Calculated properties

With HSE06@PBE, we obtain for CdAl2GeO6 [#146] (+2.25% [1-100]/[11-20] shear strain) a theoretical Eg^dir of 4.244 eV.
With r²SCAN, we obtain for a nanosheet of NiFePBr an electronic density of states near the Fermi level (within about 0.2 eV) of 0.526 states/eV per atom.
With r²SCAN+D3(BJ), we obtain for alpha-cristobalite silicon dioxide [#92] (remark: doubtful: it includes the strain energy of another functional's geometry) an E − E(P6222) of 4.59 meV atom⁻¹.
Calculations on Sb4SSe2Te3 [Cm] (-1% biaxial strain in the (001) plane) with PBE+D3(BJ) yield a total energy per atom referenced to zero strain of 1.240 meV atom⁻¹ and a half-trace of the in-plane stress tensor (compression negative) of -0.691 GPa.
With rSCAN, we obtain for Na3SbTe4 [#221] (remark: doubtful) an electronic density of states near the Fermi level (within about 0.2 eV) of 0.800 states/eV per atom.
Calculations on GeSiS2Se2 [#5] (uniaxial strain ε = +1% along [001]) with PET-OMat-S (machine-learned potential) yield a volume per atom of 26.9 Å³ per atom.
With PBE, we obtain for Fe2Co2PtNi [P4mm] a formation energy per atom of -0.06 eV/atom.
Calculations on Hf2ZrNbN4 [#25] with PBEsol yield an electronic density of states near the Fermi level (within about 0.2 eV) of 0.325 states/eV per atom.
Calculations on TiSi2C3 [#156] with rVV10 yield a volume per atom of 10.9 Å³ per atom.
With r²SCAN, we obtain for KLaTi2O6 [#38] a volume per atom of 11.9 Å³ per atom.
Calculations on In3I2Br [#187] with PBE yield a formation energy per atom of -0.62 eV/atom.
Calculations on GaAlNAs [#156] (in the GaAlNP lattice) with MACE-MPA-0 (machine-learned potential) (remark: without LO-TO splitting) yield a highest-frequency Γ mode without LO–TO splitting of 568 cm-1.